DFT results

r²SCAN run on Fe-Pt-Ni compound Fe4Pt5Ni (P4/mmm, no. 123), at 6 GPa finished: density of states within about 0.2 eV of the Fermi level = 0.751 states/eV per atom, spin polarisation near the Fermi level = -60.91 %, largest spin moment on one atom = 3.224 μB
HLE17 run on Sr-Li-Au-In compound Sr2LiAuIn4 (Amm2, no. 38) finished: density of states within about 0.2 eV of the Fermi level = 0.465 states/eV per atom
LDA (VWN) run on ScRh4Al3 (Pmmm) finished: density of states within about 0.2 eV of the Fermi level = 0.286 states/eV per atom
r²SCAN run on Ti-Mo compound Ti5Mo4 (P-3m1, no. 164) finished: density of states within about 0.2 eV of the Fermi level = 1.083 states/eV per atom, shear modulus (Hill average) = 46.34 GPa, Young's modulus (Hill average) = 126.9 GPa, elastic constant C11 = 223.6 GPa, elastic constant C12 = 129.8 GPa, elastic constant C13 = 122.2 GPa
r²SCAN run on LaN2 (lanthanum nitride) (Fm-3m, no. 225) finished: density of states within about 0.2 eV of the Fermi level = 1.393 states/eV per atom, mean Fermi velocity = 3.020 10⁵ m/s
BLYP run on Ti2MnIr2NiAl2 (P-4m2) finished: density of states within about 0.2 eV of the Fermi level = 0.419 states/eV per atom
r²SCAN run on TiTaNiAl5 (P2) finished: density of states within about 0.2 eV of the Fermi level = 0.616 states/eV per atom
LDA run on Ti-Au-Al compound TiAuAl (P63/mmc, no. 194), -1.5% biaxial strain in the (10-10) plane finished: density of states within about 0.2 eV of the Fermi level = 0.905 states/eV per atom
r²SCAN+SOC run on Ni-Pt compound NiPt5 (P4/mmm, no. 123) finished: density of states within about 0.2 eV of the Fermi level = 1.210 states/eV per atom, largest spin moment on one atom = 0.957 μB, largest orbital moment on one atom, in size = 0.060 μB
HSE06 run on Nb-Zn compound Nb3Zn2 (I4/mmm, no. 139), on the lattice of Nb3Au2 finished: density of states within about 0.2 eV of the Fermi level = 0.580 states/eV per atom
SCAN run on ScRh4In3 (Pmmm) finished: density of states within about 0.2 eV of the Fermi level = 0.285 states/eV per atom
HSE12s run on RuCu3Al4 (P4/mmm) finished: density of states within about 0.2 eV of the Fermi level = 0.301 states/eV per atom, shear modulus (Hill average) = 57.95 GPa, Young's modulus (Hill average) = 152.8 GPa, elastic constant C11 = 255.7 GPa, elastic constant C12 = 45.12 GPa, elastic constant C13 = 122.9 GPa
PBEsol run on Mo2CrSi2C5 (P3m1, no. 156) finished: density of states within about 0.2 eV of the Fermi level = 0.372 states/eV per atom
BLYP run on Ti-Nb-Cu compound Ti3NbCu2 (P4/mmm, no. 123) finished: density of states within about 0.2 eV of the Fermi level = 1.581 states/eV per atom
PBEsol run on fcc rhodium metal finished: density of states within about 0.2 eV of the Fermi level = 1.283 states/eV per atom, mean Fermi velocity = 6.225 10⁵ m/s, shear modulus (Hill average) = 174.6 GPa, Young's modulus (Hill average) = 438.0 GPa, elastic constant C11 = 471.3 GPa, elastic constant C12 = 210.3 GPa [measured: shear modulus 153 GPa, Young's modulus 370 GPa, C11 413 GPa (single crystal), C12 194 GPa (single crystal)]
r²SCAN run on Ti4Zr2GeAs2 (Amm2, no. 38), +1% biaxial strain in the (001) plane (remark: doubtful: the average over energy may be far from the value at the Fermi level itself, and can even change the other way) finished: density of states within about 0.2 eV of the Fermi level = 0.411 states/eV per atom
r²SCAN run on Zr-Pt-Cu compound Zr4PtCu (I422, no. 97), +2% biaxial strain in the (100) plane, other dimensions held finished: density of states within about 0.2 eV of the Fermi level = 1.023 states/eV per atom, energy relative to the unstrained cell = 12.48 meV/atom, mean in-plane stress, positive in tension = 4.971 GPa
LDA+SOC run on Ti2ReS2Se4 (P3m1, no. 156) finished: density of states within about 0.2 eV of the Fermi level = 0.392 states/eV per atom
r²SCAN run on Nb4Au (Fmmm), +2.4% uniaxial strain along [001] finished: density of states within about 0.2 eV of the Fermi level = 0.841 states/eV per atom, energy relative to the unstrained cell = 4.279 meV/atom, uniaxial stress, positive in tension = 3.976 GPa
r²SCAN+rVV10+SOC run on SrAu3Ge (strontium gold germanide) (P4/nmm, no. 129) finished: density of states within about 0.2 eV of the Fermi level = 0.429 states/eV per atom
vdW-DF3-opt1 run on vanadium aluminum carbide MAX phase (P63/mmc, no. 194), +2.25% biaxial strain in the (10-10) plane finished: density of states within about 0.2 eV of the Fermi level = 0.597 states/eV per atom
HISS run on NdAlSi2 (neodymium aluminum silicide) (P-3m1, no. 164), +0.8% biaxial strain in the (0001) plane finished: density of states within about 0.2 eV of the Fermi level = 0.254 states/eV per atom, spin polarisation near the Fermi level = 0.57 %, largest spin moment on one atom = 3.039 μB, energy relative to the unstrained cell = 1.360 meV/atom, mean in-plane stress, positive in tension = 1.335 GPa
PBEsol run on Co-Ag compound Co4Ag3 (R-3m, no. 166), +1.5% uniaxial strain along [11-20], other dimensions held finished: density of states within about 0.2 eV of the Fermi level = 0.648 states/eV per atom, spin polarisation near the Fermi level = -53.50 %, largest spin moment on one atom = 1.761 μB, energy relative to the unstrained cell = 2.573 meV/atom, uniaxial stress, positive in tension = 4.041 GPa
PBEsol run on Co-Pt-Ni compound Co2PtNi3 (P3m1, no. 156), -3.6% biaxial strain in the (0001) plane, other dimensions held finished: density of states within about 0.2 eV of the Fermi level = 1.121 states/eV per atom, spin polarisation near the Fermi level = -69.06 %, largest spin moment on one atom = 1.682 μB, orbital moment of the most magnetic element = 0.067 μB, energy relative to the unstrained cell = 62.02 meV/atom, mean in-plane stress, positive in tension = -26.49 GPa